Q: What does rVV10 give for a Cd-on-Al substitution (Cd_Al) in trigonal Ge₂SbAlTe₅ (P3m1, No. 156) (1 in 4)?
A: The substitution energy is 0.36 eV.